According to PBEsol, HfO2: monoclinic HfO2 with 2 Al added, and 2 Hf and 1 O removed, structure a64354 has a total energy change from the initial state of -0.54 eV. According to PBEsol, Si: the Si(001) surface with 2 P, 1 Si and 1 H added, structure ff542f has a total energy change from the initial state of -2.02 eV. At the r²SCAN level, Ge: germanium with 2 N and 1 Si added, in charge state +2, structure 513b1f shows a total energy change from the initial state of -3.99 eV.